crystal & space group & theory & result & expt. \\
\hline
Hg3 Sb4 Sr3 & I$\bar{4}$3d & HSE06 & theoretical smallest direct gap 0.73 eV & - \\
Cs(OF2)(PF6) & P-1 & HSE06 & theoretical smallest direct gap 6.12 eV & - \\
Zr(CN2)2 & Pbcn & HSE06 & theoretical smallest direct gap 3.80 eV & - \\
calcite-type GaBO3 & R-3c & HSE06 & theoretical smallest direct gap 6.26 eV & - \\
c-Zr$_3$N$_4$ & I$\bar{4}$3d & HSE06 & theoretical smallest direct gap 1.56 eV & band gap = 1.6 eV (cubic (c-Zr3N4)) \\
In1 P1 Si2 & P2$_1$/m & r2SCAN+rVV10 & theoretical smallest direct gap 0.86 eV & - \\
ordered Mg$_{0.2}$Cd$_{0.8}$Se & I$\bar{4}$ & HSE06 & theoretical smallest direct gap 1.94 eV; theoretical band gap in the presence of spin-orbit coupling 1.80 eV & - \\
Ba6 O8 Pb1 & Fm$\bar{3}$m & HSE06 & theoretical smallest direct gap 2.36 eV & - \\
Ga1 O4 V1 & Cmcm & HSE06 & theoretical smallest direct gap 4.84 eV & - \\
GaSnS3 & P-3m1 & HSE06+D3 & theoretical smallest direct gap 2.41 eV; theoretical density 4.41 g/cm³; energy relative to competing phases 61 meV per atom & - \\
ordered Cd$_{0.5}$Zn$_{0.5}$S$_2$ & P2$_1$/c & HSEsol & theoretical smallest direct gap 2.70 eV; theoretical band gap in the presence of spin-orbit coupling 2.29 eV; theoretical density 4.53 g/cm³; energy relative to competing phases 94 meV per atom & - \\
B12O15N2 & R32 & HSE06 & theoretical smallest direct gap 6.76 eV; theoretical density 1.60 g/cm³; energy relative to competing phases 37 meV per atom & - \\
F8 Nb3 & P$\bar{3}$m1 & HSE06 & theoretical smallest direct gap 1.96 eV & - \\
Bi1 Cl1 Hf1 O4 Pb1 & P2$_1$/c & HSE06 & theoretical smallest direct gap 1.42 eV & - \\
ZnMn2WN4 & Pmn21 & r2SCAN & theoretical smallest direct gap 1.77 eV & - \\
Si2 Te3 & P6$_1$22 & HSE06 & theoretical smallest direct gap 2.70 eV; theoretical density 3.80 g/cm³; energy relative to competing phases -37 meV per atom & Si2 Te3 (hexagonal, P-31c): band gap = 1.89 eV, density = 4.5 g/cm³ \\